Simulation summary

* α-cristobalite SiO2(101) with 2.4 OSiMe3 and 2.4 OH per nm², etch step (*O)Si(CH3)3 + HF(g) + NH3(g) → (*O)SiF(CH3)2 + CH4(g) + NH3(g) (HF replacing CH3, with NH3 as the proton's relay), 1.63 nm² cell: r²SCAN+rVV10 (remark: not checked against measurements; a better way to the gas may need less) desorption energy of the two gaseous products together 0.66 eV
* a-In–Ga–Zn–O with cation ratio In:Ga:Zn = 10:1:1, In atom (bonded to 5 O; 3.50 Å from the defect) at interstitial H (charge -1; as H on metal; nearest metals In at 1.7 Å, In at 2.2 Å, Zn at 2.3 Å, Zn at 3.4 Å and In at 3.5 Å): DFT (r2SCAN) (remark: not checked against measurements; a learned potential made the glass; usually not the lowest form at this charge; includes a lasting rearrangement of the glass; without the cell's charged background, about 0.2 eV higher per unit of positive charge; with the core hole its sign may differ) initial-state In 1s binding energy relative to the average for indium in the defect-free film 0.16 eV, ΔE$_{B}$(In 1s, initial state) with respect to the same site in the defect-free cell -0.03 eV
* pair of neutral K and Tl atoms in vacuum, lowest-energy electronic solution found: scalar-relativistic r²SCAN E$_{HOMO}$ at R = 1.3 Å -3.57 eV, E$_{HOMO}$ at R = 1.4 Å -3.42 eV, E$_{HOMO}$ at R = 1.5 Å -3.28 eV, E$_{HOMO}$ at R = 1.6 Å -3.15 eV, E$_{HOMO}$ at R = 1.8 Å -2.95 eV, E$_{HOMO}$ at R = 2 Å -2.82 eV
* pair of neutral Li and Xe atoms in vacuum, classical trajectories on the repulsive branch of the lowest potential curve found, at the stated c.m. energy: scalar-relativistic CCSD(T) (remark: not checked against measurements) diffusion cross-section Q⁽¹⁾ at E = 100 eV 2.52 Å², diffusion cross-section Q⁽¹⁾ at E = 300 eV 1.27 Å², diffusion cross-section Q⁽¹⁾ at E = 1000 eV 0.523 Å², diffusion cross-section Q⁽¹⁾ at E = 3000 eV 0.206 Å²
* gaseous MnBr(CO)4, name: bromotetracarbonylmanganese: PBE0-D3(BJ)//ωB97X-D3(BJ) (remark: not checked against measurements) adiabatic ionisation potential (AIP) 7.90 eV, VEA 2.14 eV, electron affinity E(optimized neutral) − E(optimized anion) 2.49 eV, vertical detachment energy of the anion 2.73 eV
* gaseous POI2, name: diiodooxophosphorus: ωB97M-V//ωB97X-D3(BJ) (remark: not checked against measurements) IE_v 8.95 eV, adiabatic ionisation potential (AIP) 8.22 eV, VEA 3.00 eV, electron affinity E(optimized neutral) − E(optimized anion) 3.84 eV, vertical detachment energy of the anion 4.07 eV
* cubic TiC (Fm-3m, No. 225), Cu impurity, chemical potentials bounded by the elemental phases or spontaneous vacancy formation, competing compounds not considered: DFT (r2SCAN) (remark: this method missed its lab check; this route is in doubt) activation energy for Ti-vacancy-mediated diffusion at equilibrium under Ti-rich conditions, referenced to the most stable site 10.04 eV, activation energy for Ti-vacancy-mediated diffusion at equilibrium under C-rich conditions, referenced to the most stable site 7.65 eV
* Y–O bond-breaking reaction between HF$_{2}$⁻ and Y(OH)$_{2}$(H$_{2}$O)-OSi(OH)$_{3}$ (yttrium silicate in the cluster approximation) under aqueous conditions, 3 addl. explicit H2O, 1 M etchant, alt. path (not lowest found), ligand association at the metal first: r²SCAN-D4/SMD//B3LYP-D4 (remark: this method missed its lab check; the metal has fewer neighbors than in many solids, so may react far more easily than its film; the metal may hold too few waters; ωB97M-V's barriers on metals are below measured ones; forms with a further bridge, which can be much lower, were left out) activation free energy at 25 °C (largest rise from the reactants or any earlier minimum) 40.3 kJ/mol
* bare Ru(0001) substrate, ordered monolayer of the thiol C10H5F17S (R-SH → RS* + ½ H2, R = 1H,1H,2H,2H-perfluorodecyl), coverage 2.65 molecules nm⁻², 1 per surface cell: rev-vdW-DF2 (remark: this kind of calculation missed its lab check; such changes were mostly too negative) WF shift vs. uncoated substrate -1.03 eV
* Mg_6 on clean distorted-cubic TaN(100), adsorbed without reacting with the surface: r²SCAN+rVV10 (remark: this method missed its lab check; a larger cell may hold a lower, longer shape; the slab's magnetism may be an artefact; the heaped form may be barely stable, or a saddle; a soft, vacancy-free slab, unlike the real crystal) energy of the heaped or upright form less the flat-lying form 1.15 eV
* gaseous SiCl3I⁺, doublet, cation of: trichloroiodosilane: ωB97X-D3(BJ) shortest centre–ligand Si–Cl bond distance 1.976 Å, maximum Si–Cl distance (central atom to ligand) 1.994 Å, silicon–iodine distance 2.551 Å, θ$_{min}$(Cl–Si–Cl) 115 degrees, largest ∠Cl–Si–Cl 116 degrees, narrowest Cl–Si–I angle 94 degrees
* surface reaction HCOOH(ads) + Cl(ads) → HCOO(ads) + HCl(ads) on Mo(321): rev-vdW-DF2 (remark: this method missed its lab check) activation barrier with respect to the separately adsorbed reactants 1.49 eV
* β-Si3N4 (P63/m), Al on Si's site, charge -1, no free-carrier scattering, 1e20 defects/cm³: r²SCAN + T-matrix and Boltzmann transport (remark: this method missed its lab check on dopants that give free carriers; the defect's scattering is probably a little low; this method makes the pure crystal's conductivity far too high) mean phonon scattering rate at 2 THz due solely to defect-induced IFC changes 0.098 ns⁻¹, mean phonon scattering rate at 3 THz due solely to defect-induced IFC changes 1.3 ns⁻¹, mean phonon scattering rate at 4 THz due solely to defect-induced IFC changes 2.0 ns⁻¹, mean phonon scattering rate at 6 THz due solely to defect-induced IFC changes 15 ns⁻¹, mean phonon scattering rate at 8 THz due solely to defect-induced IFC changes 49 ns⁻¹, mean phonon scattering rate at 12 THz due solely to defect-induced IFC changes 57 ns⁻¹
* pair of neutral Ar and La atoms in vacuum, most stable electronic state found within the spin-unrestricted approach: scalar-relativistic r²SCAN ⟨S²⟩ at 0.25 Å 0.76, ⟨S²⟩ at 0.3 Å 1.76, ⟨S²⟩ at 0.35 Å 1.75, ⟨S²⟩ at 0.4 Å 0.77, ⟨S²⟩ at 0.45 Å 0.75, ⟨S²⟩ at 0.5 Å 0.76
* clean cobalt (0001) surface, tetrakis(dimethylamido)hafnium adsorbed on a full inhibitor layer of acetic acid (bound by AcOH → C2H3O2* + ½ H2; 6.8 per nm²), 1.47 nm² slab cell, gas phase at 10 Pa: transition-state theory on r²SCAN+rVV10 (remark: not checked against measurements; with estimated vibrations) log10 of the fractional coverage of physisorbed or chemisorbed intact molecules in equilibrium with the gas at 250 °C, not counting reactions -11.5
* Si(100)-(2×1), with one H on each dimer atom, etch step (*Si)2(*SiH)SiH + NH3(g) → (*Si)2SiH(NH2) + *SiH2 (NH3 breaking the Si-Si dimer bond), 1.18 nm² cell: ωB97M-V//r²SCAN+rVV10 (remark: r2SCAN+rVV10 missed its lab check on barriers) reaction barrier with respect to the adsorbed reactant 1.07 eV, transition state energy with respect to the separated reactants 0.81 eV, backward reaction barrier 1.28 eV, overall activation energy, taken as the largest climb from any state to a later one 1.07 eV
* (100) slab in vacuum with 5 cation layers cleaved from bulk rock-salt GaN (space group Fm-3m), clean slab: HSE06 on r²SCAN+rVV10 geometries (remark: not checked against measurements; the k-mesh can miss a band edge) IP (average of both sides) 5.11 eV, E$_{ea}$ averaged over the two sides 4.03 eV, calculated E$_{g}$ (counting any surface states) 1.08 eV
* monoclinic HfO$_{2}$ (P2$_{1}$/c, No. 14), substitutional Ir impurity at the Hf site (Ir$_\text{Hf}$): hybrid DFT (HSE06) (remark: spin-orbit coupling matters here, and is left out; less sure for a partly filled d or f shell; the host's gap may be too narrow) (2+/+) defect level above the top of the valence band 0.83 eV, (2+/+) defect level below the bottom of the conduction band 4.85 eV, (+/0) defect level above the top of the valence band 1.64 eV, (+/0) defect level below the bottom of the conduction band 4.04 eV, (0/-) defect level above the top of the valence band 2.60 eV, (0/-) defect level below the bottom of the conduction band 3.09 eV
* gas-phase dissociative ionization e⁻ + AlMe2Br → AlMeBr⁺ + CH3 + 2 e⁻: CCSD(T)//ωB97X-D3(BJ) (remark: not checked against measurements) minimum energy thermochemically required for the reaction at 0 K 10.38 eV
* cubic NiAl (Pm-3m, No. 221), freestanding 1.82-nm-thick (110)-oriented thin film, 9 layers of atoms, upper face decorated with ordered oxygen adatoms at an areal density of 8.6 nm⁻²: DFT (r2SCAN) separation of atomic planes 1 and 2 from the top after relaxation 2.085 Å, separation of atomic planes 2 and 3 from the top after relaxation 2.016 Å, separation of atomic planes 3 and 4 from the top after relaxation 2.033 Å
* the gas-phase reaction Si(NMe2)3(hmds) → Si(NMe2)3 + hmds, hmds: bis(trimethylsilyl)amido: PBE0-D3(BJ) reactant Si-N distance to the leaving group 1.738 Å, Σ(Wiberg-Mayer bond orders) to the leaving ligand 0.81, relaxed bond stiffness (inverse compliance) of the bond being cleaved 359 N/m, net Bader charge on the leaving group in the reactant -0.79 e, bond snapping energy (electronic, unrelaxed fragments) 510 kJ/mol
* the gas-phase reaction SnH3(OtBu) → SnH2 + tBuOH: transition-state theory on ωB97M(2)//PBE0-D3(BJ) (remark: not checked against measurements) log10(k∞/s⁻¹) at 200 °C -8.8, log10(k∞/s⁻¹) at 300 °C -4.9, log10(k∞/s⁻¹) at 400 °C -2.2
* amorphous In-Zn oxide (In:Zn = 1:2), O atom (bonded to 1 In and 3 Zn at 1.95 to 2.27 Å) (the higher in coupling of 2 such), defect-free, quenched sample 2: HSE06 on r²SCAN geometries (remark: such values missed their lab check; a learned potential made the glass) ¹⁷O NMR quadrupolar coupling parameter C_Q -2.34 MHz
* N on S's site in free-standing monolayer 1T-HfS2: dielectric-dependent range-separated hybrid r²SCAN (remark: depends on the cell's size; such values missed their lab check) (+/0) defect level above the top of the valence band 0.36 eV, (+/0) defect level below the bottom of the conduction band 2.70 eV, absolute (+1/0) transition level (vacuum level = 0) -7.14 eV
* the gas-phase dissociation Rh(CO)(N2)⁺ → Rh(N2)⁺ + CO: ωB97M-V//ωB97X-D3(BJ) (remark: not checked against measurements; unsure, as CCSD(T) disagrees) E$_{diss}$ at 0 K 1.58 eV
* InGaZnO$_{4}$ in a low-density amorphous state at 5.24 g/cm³, O atom (bonded to 1 In, 1 Ga and 2 Zn at 1.90 to 2.15 Å), quenched structure 3, no defects: LAK on r²SCAN geometries (remark: such values missed their lab check; a learned potential made the glass) ¹⁷O NMR quadrupolar coupling parameter C_Q 1.53 MHz
* monolayer GaSe-type GaTe on a polar monolayer of α-In2Se3, 1×1 on 1×1 cells, the polar layer strained to fit, the polar layer's dipole towards GaSe-type GaTe, which lies on its fourfold side: HSE06 on r²SCAN+rVV10 geometries (remark: not checked against measurements) valence band offset (GaSe-type GaTe's edge minus the polar layer's) -0.020 eV, valence band edge of GaSe-type GaTe relative to the vacuum below the polar layer -7.026 eV, conduction band offset (GaSe-type GaTe's edge minus the polar layer's) 0.343 eV, conduction band edge of GaSe-type GaTe relative to the vacuum below the polar layer -5.046 eV
* polar o-Hf$_{0.5}$Zr$_{0.5}$O$_{2}$ with 9.38% of the cations replaced by Mn and 4.69% of the O sites left vacant as compensation, zero external stress, random alloy modelled by one Zr$_{15}$Hf$_{14}$Mn$_{3}$O$_{61}$ SQS: DFT (r2SCAN) average low-frequency dielectric constant at constant strain 24.9, ε$_{11}$^S (static, a = long axis) 20.9, clamped static relative permittivity along b 25.5, polar-axis (c) static dielectric constant, strain-clamped 28.3
* gaseous SiBr3, name: tribromosilyl radical: B2GP-PLYP-D3(BJ)//ωB97X-D3(BJ) adiabatic ionisation potential (AIP) 7.57 eV
* reaction AlH2(Me-amd)* → AlH(Me-amd)* + H* on Al/Ir-terminated IrAl(110), Me-amd: N,N'-dimethylacetamidinate: rev-vdW-DF2 (remark: this method missed its lab check) E$_{TS}$ − E(gas-phase reactant) -3.75 eV
* a-In–Ga–Zn–O with cation ratio In:Ga:Zn = 4:1:1, O atom (bonded to 2 In and 1 Ga at 1.82 to 2.17 Å), quenched structure 3, no defects: HSE06 on r²SCAN geometries (remark: such values missed their lab check; a learned potential made the glass) ¹⁷O NMR quadrupolar coupling parameter C_Q 5.49 MHz
* clean (010) face of orthorhombic NiSi (Pnma, shortest axis b), O atom (bonded to C) of intact adsorbed CO2, θ = 0.89 nm⁻²: RPBE ΔSCF on r²SCAN+rVV10 geometries (remark: not checked against measurements; the thin slab distorts; the surface is metastable, as it has a lower form) BE(O 1s) + Φ(adsorbate-free surface) − BE(O 1s, O bonded to C in CO$_{2}$ gas) -6.14 eV